At the DFT (PBEsol) level, substitutional germanium on the palladium site (Ge_Pd) in L12 Pd3V (1 in every 24 substituted) (remark: doubtful) shows a substitution energy of -0.2 eV. According to hybrid DFT (HSE06), substitutional boron on the carbon site (B_C) (site 2 of 5) in C5Si3TaTi in P3m1 (1 in every 20 substituted) (remark: doubtful: it includes the strain energy of another functional's geometry) has a substitution energy of 1.5 eV. At the DFT-LDA level, substitutional aluminum on the gallium site (Al_Ga) (5-fold site) in Ga3K in F222 (1 in every 18 substituted) (remark: doubtful: it includes the strain energy of another functional's geometry) shows a substitution energy of 0.2 eV. According to r2SCAN+rVV10, substitutional nickel on the rhodium site (Ni_Rh) in CoLa6Rh in R-3 (1 in every 4 substituted) (remark: doubtful: this method may have relaxed the cell to another structure than the given one) has a substitution energy of 1.1 eV. According to r2SCAN+SOC, Al substituting for In (12-fold site) in BaPt4In6 in P-6m2 (1 in 18) (remark: doubtful: it includes the strain energy of another functional's geometry) has a substitution energy of -0.2 eV. At the SevenNet-0 (machine-learned potential) level, substitutional copper on the gold site (Cu_Au) in Au2Nb3 in I4/mmm (1 in every 10 substituted) shows a substitution energy of 0.3 eV. At the DFT (PBEsol) level, substitutional germanium on the gallium site (Ge_Ga) in FeGa2Ru3 in P4/mmm (1 in every 8 substituted) shows a substitution energy of 0.0 eV. At the MS0 level, substitutional tellurium on the silicon site (Te_Si) in Ca3OSi in Imma (1 in every 6 substituted) (remark: doubtful: it includes the strain energy of another functional's geometry) shows a substitution energy of -0.1 eV.